Calculated properties

r²SCAN gives LaSc3(BO3)4 (space group C2/c) (at 300 K) a lattice thermal conductivity (k_L) of 3.0 W/mK, a lattice thermal conductivity κ_l in the absence of isotopic disorder of 3.1 W/mK, a lattice thermal conductivity at a grain size of 100 nm of 2.7 W/mK, a lattice thermal diffusivity of 1.3 mm²/s, a ρc_v of 2.38 MJ/(m³ K) and a heat-capacity-weighted anharmonic linewidth-to-frequency ratio in percent of 2.0. Experiment gives it a thermal conductivity of 3.2 W/(m K) (monoclinic, single crystal, 300 K, undoped). r2SCAN+rVV10 predicts that Ca5Bi3F (space group I4/mcm) (at 600 K) has a cubic anharmonic force as a percentage of the harmonic force at classical thermal displacements of 26, a four-phonon percentage of the total scattering rate of heat-carrying phonons of 19 and a coherence contribution to lattice thermal conductivity in percent of 31.